{"formula": "amorphous In-Zn oxide (In:Zn = 2:1)", "case": "Zn atom (bonded to 5 O at 1.89 to 2.27 Å), defect-free, quenched sample 6", "xc": "r2SCAN with semicore states", "remark": "such values missed their lab check; a learned potential made the glass", "quadrupole coupling C_Q of ⁶⁷Zn [MHz]": -27.6}
{"formula": "clean Mo(110) surface", "case": "band of the C-H stretch of CH3 bonded to Mo and Si (the highest in wavenumber of 3 such; 2 modes per cell) at the reacting site before the step F* + SiMe3* → SiMe3F (earlier: SiMe3F dissociates at its bond to F), 1.1 nm² surface cell", "xc": "rev-vdW-DF2", "remark": "such values missed their lab check in r2SCAN+rVV10", "harmonic wavenumber (intensity-weighted mean) [cm-1]": 2944}
{"formula": "MoS2", "case": "lattice S atom given an initial recoil energy, 2H, struck atom bonded to 3 Mo, 150-atom supercell, T = 0 K, r2SCAN+rVV10 lattice, kick direction near 3° off [0001], 47° from pointing at a bonded neighbour, straight-line path 0.2 Å from the S atom 3.1 Å in front", "xc": "r2SCAN molecular dynamics", "remark": "not checked against measurements; from the kinematics of one head-on collision with a free atom", "minimum H ion energy to give the threshold recoil (for any lasting damage) [eV]": 263, "minimum He ion energy to give the threshold recoil (for any lasting damage) [eV]": 78.8, "minimum B ion energy to give the threshold recoil (for any lasting damage) [eV]": 41.2, "minimum F ion energy to give the threshold recoil (for any lasting damage) [eV]": 33.3, "minimum Ar ion energy to give the threshold recoil (for any lasting damage) [eV]": 31.5, "minimum As ion energy to give the threshold recoil (for any lasting damage) [eV]": 37.0}
{"formula": "nitrogen on the oxygen site near the interface of a-SiO2 on a-InGaZnO4", "case": "site in the amorphous SiO2 film, 1.3 Å off interface 1, bonds to 2 silicon and 1 zinc", "xc": "DFT-r2SCAN", "remark": "one site in one model; one charge is only metastable; the same calculation in HSE06 missed its lab check", "transition level above valence band of amorphous InGaZnO4 (+1/0) [eV]": -0.08}
{"formula": "chlorinated α-Al2O3(0001) with 5.1 on-top Cl and 5.1 bridging OH per nm²", "case": "reaction O-H* + Ta(NMe2)5 → O-Ta(NMe2)4* + HNMe2 (first ligand exchange), 1.37 nm² supercell", "xc": "r2SCAN+rVV10", "remark": "not checked against measurements", "adsorption energy before reaction (negative if bound) [eV]": -0.55, "reaction energy (from the separated reactants to the separated products, at the best site found) [eV]": 0.49}
{"formula": "amorphous mixed oxide of indium, gallium and zinc in the atomic proportions 3:2:1", "case": "In atom (bonded to 6 O; 3.31 Å from the defect) at interstitial H (charge +1; as a hydroxyl; nearest metals Ga at 2.5 Å, In at 2.6 Å, In at 2.8 Å, In at 3.1 Å and In at 3.3 Å)", "xc": "DFT-r2SCAN", "remark": "not checked against measurements; a learned potential made the glass; without the cell's charged background, about 0.2 eV higher per unit of positive charge; with the core hole its sign may differ", "initial-state In 1s binding-energy shift (relative to its element's mean in the defect-free film) [eV]": 0.65, "initial-state In 1s binding-energy shift (relative to the same atom without the defect) [eV]": 0.06}
{"formula": "amorphous In-Ga-Zn oxide (In:Ga:Zn = 2:3:1)", "case": "O atom (bonded to 3 In and 1 Ga; 3.38 Å from the defect) at an O vacancy (charge +2; the missing O was bonded to 1 In and 2 Ga; nearest metals Ga at 2.3 Å, Ga at 2.4 Å, In at 2.6 Å, Zn at 2.8 Å and Ga at 3.1 Å)", "xc": "HSE06 on r2SCAN geometries", "remark": "such values missed their lab check; a learned potential made the glass; includes a lasting rearrangement of the glass", "quadrupole coupling C_Q of ¹⁷O [MHz]": 2.73}
{"formula": "O dangling bond backed by a single Al near the interface of amorphous Al2O3 deposited on monolayer MoS2", "case": "0.9 Å into the amorphous Al2O3 from interface 2, total charge 0, reaction: O-H + H′2 → O-H′ + HH′", "xc": "RPBE", "remark": "one path at one site in one model; not checked against measurements", "energy of the initial state relative to the neutral passivated site alone and H2 in the gas [eV]": 0.52, "energy of the transition state relative to the neutral passivated site alone and H2 in the gas [eV]": 2.26, "energy of the final state relative to the neutral passivated site alone and H2 in the gas [eV]": 0.51}
{"formula": "α-cristobalite SiO2(101) with 4.9 single silanols per nm²", "case": "band of the Si-O stretch of OH bonded to Si (mixed with the motion of the slab's own bonds; the higher in wavenumber of 2 such; one mode per cell) at the reacting site before the step O-HfCl3* + O → O-HfOCl2* + Cl (earlier: HfCl4 binds at O-H and loses Cl as HCl), 1.6 nm² cell", "xc": "r2SCAN+rVV10", "remark": "such values missed their lab check in r2SCAN+rVV10", "harmonic wavenumber [cm-1]": 990, "harmonic wavenumber with D in place of H [cm-1]": 965}
{"formula": "yttrium aluminum garnet (Y3Al5O12)", "case": "selenium dopant on an oxygen site (Se_O)", "xc": "G₀W₀@r2SCAN + r2SCAN relaxation energies", "remark": "a charge may not be stable; the host's gap may be too narrow; not converged with the cell's size; not checked against measurements", "transition level above valence band (+2/+1) [eV]": 2.62, "transition level above valence band (+1/0) [eV]": 2.56}
{"formula": "Al3Ir", "sg": "P63/mmc", "case": "freestanding 0.77-nm-thick (0001)-oriented thin film, 6 atomic layers, Al termination on both faces, as-cut d12 = 1.32 Å to the mixed Al/Ir subsurface layer", "xc": "DFT-r2SCAN", "remark": "magnetic here, unlike the bulk, perhaps spuriously; another spin state competes", "density of states at the Fermi level [states/(eV atom)]": 0.303}
{"formula": "amorphous In-Ga mixed oxide with a molar In-to-Ga ratio of 1:2", "case": "O atom (bonded to 1 In and 2 Ga; 3.13 Å from the defect) at an O vacancy (charge +2; the missing O was bonded to 3 In and 1 Ga; nearest metals Ga at 2.3 Å, In at 2.3 Å, In at 2.4 Å, In at 2.7 Å and Ga at 2.9 Å)", "xc": "HSE06 on r2SCAN geometries", "remark": "such values missed their lab check; a learned potential made the glass", "quadrupole coupling C_Q of ¹⁷O [MHz]": -3.25}
{"formula": "the reaction SiH3CH3* → CH3* + SiH3* on Si-terminated C54-TiSi2(111) precovered with 5.9 I per nm²", "case": "1.36 nm² cell", "xc": "harmonic transition-state theory on optB88-vdW//rev-vdW-DF2", "remark": "the same calculation in rev-vdW-DF2 missed its lab check on clean surfaces' barriers; the surface itself rearranges; the layer has a lower arrangement that the search missed; DFT didn't follow the whole path", "log10 of the backward rate constant in s⁻¹ (300 °C, per site at unit coverages)": -1.0}
{"formula": "t-HfO2 (101) slab in vacuum (P42/nmc, 6 cation layers)", "case": "indexed to 3.6 Å × 3.6 Å × 5.2 Å, 2 H2O adsorbed on either face, 2 La for Hf with 1 O vacancy per 45 Å² of cell area, dopants mid-slab", "xc": "r2SCAN on r2SCAN+rVV10 geometries", "remark": "not checked against measurements; the doped film is only metastable; sensitive to the arrangement of H; its sign can depend on which middle layer the dopants took", "change on doping in the vacuum-level step (face with the higher vacuum level before doping minus face with the lower vacuum level before doping) [eV]": -0.64}
{"formula": "Ta(110) clean surface", "case": "reaction OMe* + H* → MeOH (ligand's removal by adsorbed hydrogen; following MeOH → OMe* + H*), 1.23 nm² supercell", "xc": "r2SCAN+rVV10", "remark": "not checked against measurements", "activation barrier [eV]": 2.70, "reverse barrier (from the adsorbed products) [eV]": 0.04, "overall barrier (largest rise from any state to a later one, desorption included) [eV]": 3.77}
{"formula": "(01-12) surface of InF3", "case": "reaction In* + 3 F* + en(g) → In vacancy + InF3(en)(g) (en = ethylenediamine) at a top In atom (originally bonded to 6 F), 1.17 nm² supercell", "xc": "HSE06-D3(BJ)//r2SCAN+rVV10", "remark": "not checked against measurements", "overall reaction energy per atom removed [eV]": 2.72}
{"formula": "the aqueous cleavage of the Ga-N bond of Ga(OH)2(H2O)-NHGa(OH)2(H2O) (a cluster model of GaN) by HF with H3O⁺", "case": "3 further explicit waters, etchant at 1 mol/L, its parts already together, a path on which the metal first binds the new group", "xc": "PBE0-D3(BJ)/SMD//B3LYP-D4", "remark": "this method missed its lab check; the change with temperature is unreliable; rough, as its top isn't a saddle; the metal has fewer neighbors than in many solids, so may react far more easily than its film; the metal may hold too few waters; ωB97M-V's barriers on metals are below measured ones; forms with a further bridge, which can be much lower, were left out", "log10 of the Eyring rate per bond in s⁻¹ (80 °C, 1 mol/L of preassociated etchant)": 3.5}
{"formula": "amorphous mixed oxide of indium, gallium and zinc in the atomic proportions 1:2:1", "case": "O atom (bonded to 2 In and 2 Ga at 1.88 to 2.59 Å), quenched sample no. 8, free of defects", "xc": "LAK on r2SCAN geometries", "remark": "such values missed their lab check; a learned potential made the glass; the sign means little, as η is near 1", "quadrupole coupling C_Q of ¹⁷O [MHz]": -3.14}
{"formula": "CdTe", "sg": "F-43m", "case": "in uniaxial strain normal to (111), lateral lattice held", "xc": "DFT-r2SCAN", "volume change (at 1.2% tensile strain) [%]": 1.2, "volume change (at 3% tensile strain) [%]": 3.0, "volume change (at 6% tensile strain) [%]": 6.0, "volume change (at 9% tensile strain) [%]": 9.0, "volume change (at 12% tensile strain) [%]": 12.0, "volume change (at 13.5% tensile strain) [%]": 13.5}
{"formula": "amorphous In-Ga oxide (In:Ga = 2:1)", "case": "In atom (bonded to 5 O; to 6 O without the defect; 3.45 Å from the defect) at an O vacancy holding one H (charge -1; as H on metal; the missing O was bonded to 2 In and 1 Ga; nearest metals Ga at 1.8 Å, In at 2.0 Å, In at 2.4 Å, In at 3.4 Å and In at 3.5 Å)", "xc": "DFT-r2SCAN", "remark": "not checked against measurements; a learned potential made the glass; it may ionize in a larger cell; metals trap two of the electrons, and in HSE06 such forms are almost never as stable as charge +1; includes a lasting rearrangement of the glass; without the cell's charged background, about 0.2 eV higher per unit of positive charge; with the core hole its sign may differ", "initial-state In 1s binding-energy shift (relative to its element's mean in the defect-free film) [eV]": 0.16, "initial-state In 1s binding-energy shift (relative to the same atom without the defect) [eV]": 0.39}
{"formula": "Si dangling bond (backed by two C and one N) with added NH2 near the interface of nitrided SiO2 on 4H-SiC(11-20)", "case": "site 0.7 Å into 4H-SiC from slab interface 1", "xc": "DFT-r2SCAN", "remark": "one site in one model; the site was built around H, so may be tight; a lower structure may be missing; its depth differs with its charge; not checked against measurements", "binding energy (positive if bound) relative to a free NH2 radical (charge 0 before and after) [eV]": 4.54, "binding energy (positive if bound) relative to a free NH2 radical (Fermi level at the VBM of 4H-SiC) [eV]": 3.63, "binding energy (positive if bound) relative to a free NH2 radical (Fermi level at mid-gap of 4H-SiC) [eV]": 4.54, "binding energy (positive if bound) relative to a free NH2 radical (Fermi level at the CBM of 4H-SiC) [eV]": 4.30}
{"formula": "the gas-phase protolysis Al(CH3)2Cl + CH3CH(CH3)OH → Al(CH3CH(CH3)O)(CH3)Cl + CH4", "xc": "CCSD(T)//ωB97X-D3(BJ)", "remark": "the same calculation in ωB97M-V missed its lab check on activation energies", "activation enthalpy at 298 K (from separated reactants, singlet path) [kJ/mol]": -24.5}
{"formula": "monoclinic HfO2", "sg": "P21/c", "case": "La on Hf's site next to interstitial Cu, net spin 0 μB at charge +2 and 1 μB at charge +1, in a metastable form at charge +1", "xc": "DFT-r2SCAN", "remark": "the host also self-traps holes; such energies were too low in their lab check", "vertical photoionization energy (hole release from charge +2) [eV]": 1.61}
{"formula": "surface step ZrI4* + AlCl2* → AlCl2I* + ZrI3* at the Al-terminated (110) facet of D0_23-type ZrAl3", "xc": "rev-vdW-DF2", "Zr-I distance in the transition state (breaking bond) [Å]": 4.61, "I-Al distance in the transition state (forming bond) [Å]": 2.97, "magnitude of the transition state's imaginary frequency (rigid slab) [cm-1]": 18, "net Bader charge on the adsorbate in the transition state [e]": -1.77, "zero-point correction to the forward barrier [eV]": -0.01}
{"formula": "Si(100)-(2×1), with one H on each dimer atom", "case": "band of the C-H stretch of CH2 bonded to C and N (the 2nd highest in wavenumber of 4 such; 3 modes per cell) at the reacting site after the step Si-H* + Hf(NEt2)4 → Si-Hf(NEt2)3* + HNEt2, 1.2 nm² cell", "xc": "DFT-PBEsol", "remark": "not checked against measurements; the product may have lower forms", "infrared intensity (per cell, field normal to the surface) [km/mol]": 33}
{"formula": "wurtzite AlN", "case": "silicon dopant on an aluminum site neighboring a nitrogen-site vacancy (Si_Al–V_N), spin magnetic moments of 1 and 0 μB in charge states +3 and +2, respectively, metastable in charge state +3", "xc": "DD-r2SCAN + one-dimensional multiphonon theory with HSE06 coupling", "remark": "one charge is never the lowest (negative U); the pair isn't bound at some charges; the repulsion is overstated; such values missed their lab check badly, and real capture can be far faster", "direct multiphonon capture cross-section at 300 K (hole capture at charge +2) [cm²]": 8.1e-22}
{"formula": "ZnF2(110) carrying one additional ZnF2 formula unit", "case": "ligand transfer F* + TiCl4 → Cl* + TiFCl3, which hands Cl to the added Zn atom (originally bonded to 5 F), 1.65 nm² supercell", "xc": "ωB97M-V//r2SCAN+rVV10", "remark": "not checked against measurements; the product has a lower form", "reaction energy (from the most strongly bound state found to the separated products) [eV]": 1.56}
{"formula": "shorted MFM stack of RuAl(110)/o-HfO2(001) (Pca21)/RuAl(110)", "case": "8 cation planes thick, CsCl-type RuAl strained to fit the film, abrupt single-domain model, polarization counted from cubic fluorite, polarized from bottom to top, with one O moved from the film's outermost layer into the electrode at the bottom interface, one per 79 Å², neutral cell", "xc": "RPBE on r2SCAN+rVV10 geometries", "remark": "the same calculation in r2SCAN+rVV10 missed its lab check", "energy to move that O into the electrode [eV]": 2.42}
{"formula": "non-crystalline MgSiO3", "case": "reaction Si-O + H2 → Si-H + H-O of one molecule with one Si-O bond, for cleavage of an individual 1.65 Å Si–O bond chosen for a low-lying transition state, target Si bearing 4 O, departing O shared by 1 Si and 2 Mg at 93° and 113° to that bond", "xc": "rev-vdW-DF2 on r2SCAN+rVV10 geometries", "remark": "the same calculation in r2SCAN+rVV10 missed its lab check on reaction energies; a learned potential made the glass; other bonds change too; the search is unsure in glasses with a metal", "reaction energy (from the free gas and the empty glass, negative if favourable) [eV]": 1.14}
{"formula": "gaseous SeCl(NHtBu)⁻", "case": "doublet, in loosely held pieces, anion of: (tert-butylamido)chloroselenium", "xc": "ωB97X-D3(BJ)", "Hirshfeld charge on the Se atom [e]": -0.15, "Hirshfeld charge on the Cl atom [e]": -0.71, "Hirshfeld spin population on the Se atom": 0.61, "Hirshfeld spin population on the Cl atom": 0.00}
{"formula": "ZrC", "sg": "Fm-3m", "case": "V_C–F complex, C vacancy creation plus F insertion beside 6 Zr, chemical potentials set by F2 gas and pure carbon", "xc": "DFT-r2SCAN", "remark": "not checked against measurements", "solution energy (without zero-point energy) [eV]": -4.02, "solution energy (with zero-point energy) [eV]": -4.01}
{"formula": "SiF3N(CH3)2* on Co/Si-terminated CoSi2(110)", "xc": "detailed balance with unit sticking on rev-vdW-DF2", "remark": "this method missed its lab check on binding energies", "log10 of the desorption rate constant in s⁻¹ (200 °C)": 12.4, "log10 of the desorption rate constant in s⁻¹ (300 °C)": 13.3, "log10 of the desorption rate constant in s⁻¹ (400 °C)": 13.9}